{"compound": "Tl2HfO3", "space_group": "Cmcm", "method": "DFT (PBEsol)", "theoretical smallest direct gap [eV]": 2.37}
{"compound": "PbMo6O12", "space_group": "I4/m, tetragonal", "method": "hybrid DFT (HSE06)", "crystallographic density Dx [g/cm^3]": 7.28}